Compound	Symmetry	Case	Theory	Remark	Result
dissociation of adsorbed SiCl₄ into adsorbed SiCl₃ and Cl on the I-covered, Si-terminated Mo₃Si(110) surface (5.9 I nm⁻²)	-	slab area 1.35 × 10⁻¹⁴ cm² per cell	rev-vdW-DF2	this method missed its lab check on clean surfaces' barriers; the layer rearranges into a higher form than its reference, and a lower one may exist; DFT didn't follow the whole path; the clean surface's value is doubtful	transition-state destabilisation relative to the clean surface, both energies referenced to the gas (positive = less stable) 2.47 eV
bare monoclinic ZrO2(-111)	-	C atom (bonded to 3 H and Ga, and to Zr of the surface) of intact adsorbed GaMe3, coverage 0.75 per nm²	PBEsol ΔSCF on r2SCAN+rVV10 geometries	its lab check passed, but had no case like this	EB(C 1s) (adsorbate-free surface E_vac = 0, calibrated to one experimental line) 288.61 eV
cubic Sc2O3	Ia-3	N on O's site, net spin 1 μB at charge +2 and 0 μB at charge +1	HISS	such values missed their lab check	spectral width of the emission at T = 0 K (e⁻ capture, initial q = +2) 0.69 eV; PL FWHM (0 K, hole capture, initial charge +1) 0.70 eV
H₃O⁺-assisted In–As bond oxidation by H₂O₂ in aqueous solution for the In(OH)₂(H₂O)-AsH₂ cluster model of InAs	-	3 extra explicit H2O, preassociated etchant at 1 mol/L, multistep oxidation	LC-ωPBE-D3(BJ)/SMD//B3LYP-D4	this method missed its lab check; the change with temperature is unreliable; B3LYP-D4 and ωB97M-V disagree, so the saddle may be misplaced; the metal has fewer neighbors than in many solids, so may react far more easily than its film; the metal may hold too few waters; ωB97M-V's barriers on metals are below measured ones	base-10 logarithm of the per-bond Eyring rate in s⁻¹ at 80 °C and a pre-associated etchant concentration of 1 mol L⁻¹ -5.0
chlorine-doped GeO₂ in the rutile (P42/mnm) structure (Cl on 2.08% of O sites, 1.5×10²¹ Cl atoms per cm³)	-	periodically doped with neutral impurities, r2SCAN cell parameters from before doping, excluding SOC	TASK on r2SCAN geometries	not checked against measurements	EF − EC (rigid-band approximation, undoped host at the same electron concentration) 1.215 eV; D(EF) for rigid bands of the pure host at matched electron density 2.4e+21 per eV per cm³
4H-SiC	P63mc	B on Si's site next to Cl on C's site, 4H polytype, charge -1, spin 1/2, on the hexagonal site of C and the quasi-cubic site of Si, about C1 symmetry, nucleus: C with 4 Si at 1.83 to 1.90 Å, 1.83 Å from the atom with the most spin	PBEsol on HSE06 geometries	-	isotropic ¹³C hyperfine coupling constant 19.0 MHz; dipolar ¹³C hyperfine coupling constant T (A∥ = a_iso + 2T) 2.02 MHz; spin density integrated over the atom's Voronoi cell 0.032 electrons
wurtzite GaN	P6₃mc	W substituting for Ga (W_Ga), charge +1, spin 1, about C3v symmetry, nucleus: Ga with 4 N at 1.93 to 1.99 Å, 3.16 Å from the atom with the most spin, mean of 3 alike	DFT-HSE06	-	CQ(⁶⁹Ga) 16.4 MHz; nuclear quadrupole coupling asymmetry η 0.56; spin density integrated over the atom's Voronoi cell 0.014 electrons; l = 0 projected spin population in the atom's PAW sphere 0.007 electrons; p-orbital spin population in the atom's PAW sphere 0.007 electrons; atomic d spin population ρd (PAW sphere) 0.002 electrons
amorphous In-Ga-Zn-O (In:Ga:Zn = 3:2:1)	-	O atom (bonded to 2 In and 1 Ga at 1.85 to 2.23 Å), pristine, quenched model 3	HSE06 on r2SCAN geometries	such values missed their lab check; a learned potential made the glass	oxygen-17 quadrupolar coupling C_Q 5.15 MHz
the reaction Ni(cyclo[CCHCHCHCH])* → Ni* + cyclo[CCHCHCHCH]* on Al-terminated NiAl(100)	-	-	rev-vdW-DF2	this method puts whole depositions too far uphill	ΔrE for separately adsorbed species 0.12 eV
amorphous In-Ga-Zn-O (In:Ga:Zn = 1:3:6)	-	Zn atom (bonded to 5 O; 2.66 Å from the defect) at an O vacancy holding one H (charge +1; as H on metal; the missing O was bonded to 1 Ga and 3 Zn; nearest metals Zn at 1.6 Å, Ga at 2.3 Å, Zn at 2.5 Å, Ga at 3.0 Å and Zn at 3.2 Å)	LAK on r2SCAN geometries	such values missed their lab check; a learned potential made the glass	nuclear quadrupole coupling constant C_Q of ⁶⁷Zn 16.2 MHz
a-Ga-Zn-O (cation ratio Ga:Zn = 1:5)	-	O atom (bonded to 1 Ga and 3 Zn; 3.58 Å from the defect) at an O vacancy (charge +2; the missing O was bonded to 1 Ga and 3 Zn; nearest metals Zn at 2.0 Å, Zn at 2.4 Å, Zn at 2.6 Å, Ga at 2.6 Å and Zn at 3.0 Å)	LAK on r2SCAN geometries	such values missed their lab check; a learned potential made the glass	oxygen-17 quadrupolar coupling C_Q 3.60 MHz
reaction CO* → C* + O* on Al/Cu-terminated θ-CuAl2(101)	-	-	optB88-vdW//rev-vdW-DF2	the same calculation in rev-vdW-DF2 missed its lab check	reaction barrier measured from the adsorbed reactant 0.45 eV; TS energy vs. gas-phase reactant -0.22 eV
hexagonal La₂O₃(0001) hydroxylated to 10.0 OH/nm²	-	reaction OH* + phenol → OPh* + H2O (surface group's replacement), slab model with a 1.20 nm² lateral cell	transition-state theory on rev-vdW-DF2//r2SCAN+rVV10	not checked against measurements; a barrierless path may exist; a higher saddle may lie on the way; the product isn't quite the equation's; the products lie above the transition state; the saddle covers only a later part of the step	log10 of the rate constant in s⁻¹ from an intermediate at 100 °C 11.3; log10 of the rate constant in s⁻¹ from an intermediate at 200 °C 11.5; log10 of the rate constant in s⁻¹ from an intermediate at 300 °C 11.6; log10 of the rate constant in s⁻¹ from an intermediate at 400 °C 11.7
F-terminated monoclinic HfO₂(001) (7.6 bridging F/nm²)	-	surface O atom (bonded to 2 Hf, and to Mo of the adsorbate; 0.3 Å below the adsorbate-free surface's top heavy atom) beside intact adsorbed MoF6, coverage 0.95 × 10¹⁴ cm⁻²	PBEsol ΔSCF on r2SCAN+rVV10 geometries	its lab check passed, but had no case like this; one of several forms of this termination; the surface is metastable, as it has a lower form; partly dissociated, with a bond stretched by over 18%; at best metastable, as a reacted form is lower	EB(O 1s) (adsorbate-free surface E_vac = 0, calibrated to one experimental line) 537.91 eV; O 1s core-level shift with respect to the substrate line 1.39 eV
zinc-blende SiGe	F-43m	P on Si's site next to a vacancy of Ge, an ordered alloy, net spin 0 μB at charge -1 and 1 μB at charge -2	DFT-HSE06	the same atoms are lower as another defect	configuration coordinate displacement ΔQ for the -1/-2 transition 2.44 amu^½ Å; largest atomic displacement between the -1 and -2 charge states 0.19 Å
single Zr adatom at a square-microfacet (A-type) step on the Cu(111) surface	-	-	transition-state theory on PBEsol with r2SCAN+rVV10's prefactor	the same calculation in r2SCAN+rVV10 missed its lab check on barriers; the adatom is metastable, as it's lower once it enters or rearranges the surface; the prefactor is assumed, and may be tenfold off	exchange rate per path for step descent at 25 °C 4.4e+08 s⁻¹; exchange rate per path for step descent at 100 °C 2.3e+09 s⁻¹; exchange rate per path for step descent at 250 °C 1.5e+10 s⁻¹; exchange rate per path for step descent at 400 °C 4.3e+10 s⁻¹
Cd-substituted wurtzite ZnS (33.3% cation-site substitution)	-	zero stress, one Zn₃₂Cd₁₆S₄₈ SQS supercell, coherent switching path through the planar layered-hexagonal structure	r2SCAN+rVV10	not checked against measurements	switching barrier Eb 288.9 meV per formula unit; energy offset of the reversed-polarization state from the starting state, without dopant migration 0.1 meV per formula unit; ferroelectric polarization Ps along c, half of the total reversal 2P_s 60.2 μC/cm2
one Zr dopant at a first-layer Mo lattice site of the Mo(100) slab	-	-	BEEF-vdW on rescaled rev-vdW-DF2 geometries	the same calculation in rev-vdW-DF2 missed its lab check on pure metals	formation energy of substitutional Zr on the Mo site (referenced to the elemental solids) -1.23 eV; E_segr from a like site at 4.6 Å depth to this site (negative if exothermic) -1.40 eV
the reaction Ir(hfac)(CO)2(g) + 5/3 O3(g) → Ir(s) + 5/2 CF2O(g) + 2 CO2(g) + 5/2 CO(g) + HF(g)	-	hfac: hexafluoroacetylacetonate	CCSD(T) with measured sublimation enthalpies	-	enthalpy of reaction at 298 K -12.45 eV
MFM capacitor at V = 0 (film: Pca21 HfO₂ (001), both electrodes: TiN (111) with Ti termination)	-	8 cation planes thick, rock-salt TiN strained to fit the film, abrupt single-domain model, polarization counted from cubic fluorite, with 1 O added for each outermost cation at its top interface, polarized away from the top interface	PBEsol with a finer k-mesh on r2SCAN+rVV10 geometries	the same calculation in HSE06 missed its lab check	n-type Schottky barrier with polarisation pointing away from the interface 1.35 eV; conduction-band offset from the electrode Fermi level (P toward the interface) 1.11 eV; hole SBH at the interface on the tail side of the polarization vector 3.03 eV; EF − EV at the interface that the polarisation points towards 3.26 eV
gas-phase dissociative ionization e⁻ + MoO2Cl(NMe2) → MoO2Cl⁺ + NMe2 + 2 e⁻	-	-	CCSD(T)//ωB97X-D3(BJ)	not checked against measurements; some of this molecule's thresholds have a large triples correction	thermochemical threshold Eth(0 K) 13.06 eV
amorphous Si₃N₄ functionalized with NH₂ (4.3/nm²) and NH (4.3/nm²)	-	etch step (*N)2SiF2 + HF(g) → (*N)SiF3 + *NH (HF breaking the Si-N back bond; once the site has reacted with 1 HF), central Si with r(Si–F) = 1.59, 1.61 Å and r(Si–N) = 1.73, 1.75 Å before reaction, scissile bond 1.73 Å, A_cell = 1.16 nm²	RPBE//r2SCAN+rVV10	not checked against measurements; a proton is already shared or passed in the adsorbed state; one patch of a glass that a learned potential made; one site of one small amorphous model; the surface is metastable, as it has a lower form	adsorption energy E_ads before reaction (negative = exothermic) -0.36 eV
a-In-Zn-O (cation ratio In:Zn = 1:5)	-	Zn atom (neighbours O at 1.93, 1.98, 2.02 and 2.40 Å; nearest metal Zn at 2.98 Å; 2.41 Å from the defect) at interstitial H (charge +1; as a hydroxyl; nearest metals Zn at 2.3 Å, Zn at 2.4 Å, Zn at 2.5 Å, Zn at 2.6 Å and Zn at 3.1 Å)	DFT-r2SCAN	such values missed their lab check; a learned potential made the glass	nuclear quadrupole coupling constant C_Q of ⁶⁷Zn 31.7 MHz; asymmetry parameter of the nuclear quadrupole interaction 0.65
rutile SnO2	P42/mnm	vanadium (V, which isn't a vacancy) on Sn's site, net spin 0 μB at charge +1 and 1 μB at charge 0	HSE06 + one-dimensional multiphonon theory	other routes probably dominate; such values missed their lab check badly, and real capture can be far faster	direct multiphonon hole capture cross-section at 300 K, charge state 0 7.6e-18 cm²; direct multiphonon hole capture cross-section at 150 K, charge state 0 9.4e-18 cm²; direct multiphonon hole capture cross-section at 450 K, charge state 0 6.7e-18 cm²; nonradiative hole capture coefficient at 300 K, direct multiphonon emission, for a centre initially in charge state 0 7.5e-11 cm³/s; activation energy of the hole capture cross section near 300 K for charge state 0 -0.01 eV